Simulation summary

LAK on r2SCAN geometries gives the 12 Zn atoms in amorphous 4:1:1 indium-gallium-zinc oxide (non-defective cell, melt-quench realization 5) (remark: such values missed their lab check; a learned potential made the glass) an overall mean magnitude of the ⁶⁷Zn NMR quadrupolar coupling C_Q of 17.5 MHz, a mean absolute ⁶⁷Zn quadrupolar coupling constant C_Q over the 6 sites coordinated by 4 O atoms of 19.4 MHz and a mean absolute ⁶⁷Zn quadrupolar coupling constant C_Q over the 6 sites coordinated by 5 O atoms of 15.5 MHz.

r2SCAN with semicore states predicts that the 12 Zn atoms in amorphous 1:4:1 indium-gallium-zinc oxide (non-defective cell, melt-quench realization 4) (remark: such values missed their lab check; a learned potential made the glass) has an overall mean magnitude of the ⁶⁷Zn NMR quadrupolar coupling C_Q of 27.4 MHz, a mean absolute ⁶⁷Zn quadrupolar coupling constant C_Q over the 8 sites coordinated by 4 O atoms of 26.5 MHz and a mean absolute ⁶⁷Zn quadrupolar coupling constant C_Q over the 3 sites coordinated by 5 O atoms of 21.9 MHz.